Simulation summary

Compound & Symmetry & Case & Method & Lowest zone-center optical phonon frequency (negative if imaginary) [1/cm] \\
\hline
tetragonal ZnMgSe$_{2}$ & P4/mmm, no. 123 & - & WC & -36.45 \\
MgHg4Zn2Te7 & Imm2 & - & MACE-MPA-0 (machine-learned potential) & 19.47 \\
tetragonal AlRhTa$_{4}$ & I422, no. 97 & - & DFT-r2SCAN & 69.51 \\
tetragonal ScCuTe$_{2}$ & P-4m2, no. 115 & - & rev-vdW-DF2 & 74.46 \\
cubic In$_{4}$Cu$_{9}$ & P-43m, no. 215 & at p = 5 GPa & PET-OMAD-S (machine-learned potential) & 29.43 \\
Mg5S3Se2 & Cm & - & SevenNet-0 (machine-learned potential) & 72.24 \\
SrGaSiH & P3m1 & -2.4% biaxial strain in the (10-10) plane & DFT-PBEsol & 137.6 \\
tetragonal MgNi$_{12}$Si$_{3}$ & P4/mmm, no. 123 & - & DFT-PBEsol & 88.50 \\
triclinic C$_{24}$H$_{12}$B$_{2}$N$_{4}$S$_{4}$ & P-1, no. 2 & at p = 2 GPa & rVV10 & 42.71 \\
Mn5Pb2Al & I4/mmm & - & DFT-PBEsol & -80.96 \\
monoclinic Al$_{9}$Ag$_{2}$Cu$_{4}$ & C2/m, no. 12 & - & PET-MAD-S 1.6 (machine-learned potential) & 79.36 \\
rhombohedral Al$_{3}$GaNb$_{2}$ & R-3m, no. 166 & - & HSE03 & 91.72 \\
cubic CuMo$_{3}$ & Pm-3n, no. 223 & - & PET-OMat-S (machine-learned potential) & -27.98 \\
tetragonal InNiAu$_{2}$ & I4/mmm, no. 139 & - & SevenNet-l3i5 (machine-learned potential) & 48.50 \\
willemite-type Zn$_{2}$GeO$_{4}$ & - & ε_[0001] = -2%, uniaxial & DFT-r2SCAN & 64.91 \\
monoclinic Al$_{2}$Te$_{2}$ClBr & Cm, no. 8 & - & rVV10 & 34.94 \\